Calculated properties

DFT-HSE06 run on B on Si's site with added H near the interface of SiO2 on Si0.75Ge0.25(001) strained to Si, at a depth of 3.5 Å in the Si0.75Ge0.25 from interface 1 (remark: one site in one model; one charge is only metastable; this method missed its lab check) finished: ε(0/-1) − E_VBM, Si0.75Ge0.25 = 1.10 eV